First-principles data

Crystal; Symmetry; System; Method; Result
YAlSi(110); Cmcm; 3.7 Å film; LDA; DOS within ~0.2 eV of EF 0.837 states/eV per atom
ordered PtGe0.5Si0.5(010); Pmc2_1; 6.0 Å film; PBEsol; DOS within ~0.2 eV of EF 0.539 states/eV per atom
Zr2NC; R-3m; (11-20) surface, 8.2 Å film; PBEsol; DOS within ~0.2 eV of EF 0.265 states/eV per atom
Tc; Fm-3m; (001) surface, 15.5 Å film; PBE; DOS within ~0.2 eV of EF 1.161 states/eV per atom
vanadium(III) nitride; P6_3/mmc; -; PBE; DOS within ~0.2 eV of EF 0.388 states/eV per atom
MoAlB MAB phase(001); -; 7.7 Å film; MS2; DOS within ~0.2 eV of EF 0.471 states/eV per atom
orthorhombic tungsten monophosphide(001); -; 6.2 Å film; vdW-DF-cx; DOS within ~0.2 eV of EF 0.842 states/eV per atom
rock-salt TiN; Fm-3m; (110) surface, 17.8 Å film; r2SCAN; DOS within ~0.2 eV of EF 0.414 states/eV per atom
Zr3Ta2C5; R-3m; -; r2SCAN; DOS within ~0.2 eV of EF 0.267 states/eV per atom
B1 yttrium monobismuthide(001); -; 15.8 Å film; PBE; DOS within ~0.2 eV of EF 0.144 states/eV per atom
epsilon-dititanium nitride(001); -; 7.5 Å film; r2SCAN+rVV10; DOS within ~0.2 eV of EF 0.836 states/eV per atom
Fe3CoB2; Fmm2; -; PBE; "DOS within ~0.2 eV of EF 0.733 states/eV per atom; spin polarisation in the vicinity of the Fermi level -16.47 %; highest spin moment of any atom 1.924 μB"
CsCl-type nickel monoaluminide; -; -; r2SCAN; "DOS within ~0.2 eV of EF 0.412 states/eV per atom; mean carrier speed at the Fermi energy 7.100 10⁵ m/s"
WGeSi; I4mm; -; rev-vdW-DF2; "DOS within ~0.2 eV of EF 0.169 states/eV per atom; mean carrier speed at the Fermi energy 4.880 10⁵ m/s"
VGe2Sb(11-20); R3m; 5.5 Å film; LDA+SOC; DOS within ~0.2 eV of EF 0.530 states/eV per atom
TaMoC2(11-20); P-6m2; 7.3 Å film; LDA; DOS within ~0.2 eV of EF 0.610 states/eV per atom
ordered Hf0.25Ti0.75; -; (0001) film, about 9 Å thick, with In for the outermost Hf; LDA; "DOS within ~0.2 eV of EF 1.619 states/eV per atom; spin polarisation in the vicinity of the Fermi level -0.46 %; highest spin moment of any atom 0.041 μB"
B1 columbium carbide(001); -; 6.7 Å film; PBE; DOS within ~0.2 eV of EF 0.398 states/eV per atom
η-AuSn4; Ccce; -; r2SCAN; DOS within ~0.2 eV of EF 0.405 states/eV per atom
fcc gold(001); -; 8.2 Å film; PBE+D3; DOS within ~0.2 eV of EF 0.234 states/eV per atom
TaWMo(010); Fmm2; 9.2 Å film; PBE; DOS within ~0.2 eV of EF 0.823 states/eV per atom
2H-tantalum disulphide; -; sheet, 4 layers; PBE; DOS within ~0.2 eV of EF 0.735 states/eV per atom
CoCuO4; Cmmm; -; PBEsol; "DOS within ~0.2 eV of EF 0.710 states/eV per atom; spin polarisation in the vicinity of the Fermi level -16.70 %; highest spin moment of any atom 0.906 μB"
Re2N(10-10); P6_3/mmc; 7.4 Å film; PBE; DOS within ~0.2 eV of EF 0.639 states/eV per atom
HfTe2; P-3m1; sheet, 5 layers; LDA; DOS within ~0.2 eV of EF 0.300 states/eV per atom
BaAl2P2(11-20); P6_3/mmc; 6.0 Å film; PBE; DOS within ~0.2 eV of EF 0.167 states/eV per atom
MgAu; -; (110) film, about 9 Å thick; PBE+D3; DOS within ~0.2 eV of EF 0.365 states/eV per atom
B2 FeCo; Pm-3m; (110) surface, 9.9 Å film; PBEsol; "DOS within ~0.2 eV of EF 0.665 states/eV per atom; spin polarisation in the vicinity of the Fermi level -56.76 %; highest spin moment of any atom 2.820 μB"
LaCoSi(100); P4/nmm; 8.0 Å film; optB86b-vdW; DOS within ~0.2 eV of EF 0.576 states/eV per atom
HfTiSe2Te2; Pm; -; r2SCAN+rVV10; DOS within ~0.2 eV of EF 0.278 states/eV per atom
ε-Ag3Sn(100); -; 7.3 Å film; RPBE; DOS within ~0.2 eV of EF 0.317 states/eV per atom
NbAl3; -; (100) film, about 8 Å thick, with W for the outermost Al; PBEsol; DOS within ~0.2 eV of EF 0.752 states/eV per atom